Computed values

[r2SCAN+rVV10 on r2SCAN geometries] reconstructed bare m-HfO₂ (001), with O swapped for 2 Br at 0.9 nm⁻², recoil ejection of HfBr from the surface, kick along the outward normal to the entire HfBr group with the ligands it shares with neighbours, 5 Hf–O and 2 Br–Hf surface bonds, Hf 1.92 Å beneath the top atom, cell area 1.06 nm², 0 K (remark: not checked against measurements): frozen-atom removal energy (to take neutral HfBr far away with every atom frozen) = 22.06 eV